Simulation summary

## CsAgHgSe2 (I-4m2)
HSE06 results
calculated E_gap: 1.1 eV

## TaIrRhZn (I-4m2), +1.5% uniaxial strain along [001]
LDA results
calculated E_gap: 0.0 eV

## Rh4CuAl5 (P-6m2)
HSE06 results
calculated E_gap: 0.0 eV

## In₂Se₅ (I4/m)
HSE06 results
calculated E_gap: 2.0 eV